Crystal  Case  Functional  Remark  NN distance around Y [angstrom]
single Y atom inserted into an amorphous SiCN:H network with 21 at.% H  charge +2 e, most stable site in each amorphous cell, cell-averaged  r²SCAN  this method missed its lab check; the glass is a bond-switching model; the guest binds to a flaw of the glass in some cells; charge or spin leaves the guest in some cells  2.13